DFT results

a learned potential predicts that Pd2PbSn3 (R3m) (pair: Pb Sn) has a MLIP-predicted minimum pair-swap energy ΔE_swap of -0.14 eV and a relative energy of the lowest alternative ordering in a small cell (MLIP) of -12 meV per atom.

a learned potential gives MnPt(CN)3 (P-1) (pair: C N) a MLIP-predicted minimum pair-swap energy ΔE_swap of 0.74 eV and a relative energy of the lowest alternative ordering in a small cell (MLIP) of 46 meV per atom.

a learned potential gives LuCuFeO4 (Cm) (pair: Cu Fe) a MLIP-predicted minimum pair-swap energy ΔE_swap of -1.04 eV and a relative energy of the lowest alternative ordering in a small cell (MLIP) of -58 meV per atom.

a learned potential gives Cs2HgMnCl6 (Fm-3m) (pair: Hg Mn) a MLIP-predicted minimum pair-swap energy ΔE_swap of -0.11 eV and a relative energy of the lowest alternative ordering in a small cell (MLIP) of -12 meV per atom.

a learned potential gives MgPd3HgIn (P3m1) (pair: Hg In) a MLIP-predicted minimum pair-swap energy ΔE_swap of 0.04 eV and a relative energy of the lowest alternative ordering in a small cell (MLIP) of 1 meV per atom.

a learned potential predicts that RbZn3ScS5 (R3m) (pair: Sc Zn) has a MLIP-predicted minimum pair-swap energy ΔE_swap of 2.07 eV and a relative energy of the lowest alternative ordering in a small cell (MLIP) of 370 meV per atom.

a learned potential predicts that NaYCu2O4 (P4/mmm) (pair: Na Y) has a MLIP-predicted minimum pair-swap energy ΔE_swap of 0.86 eV and a relative energy of the lowest alternative ordering in a small cell (MLIP) of 8 meV per atom.